r2SCAN gives monoclinic Hf-Ta-In compound Hf<sub>9</sub>Ta<sub>3</sub>In<sub>10</sub> in C2/m (remark: doubtful: it includes the strain energy of another functional's geometry) a mixing enthalpy with respect to P63/mmc Ta<sub>6</sub>In<sub>5</sub> and P63/mmc Hf<sub>6</sub>In<sub>5</sub> of -19.25 meV atom⁻¹.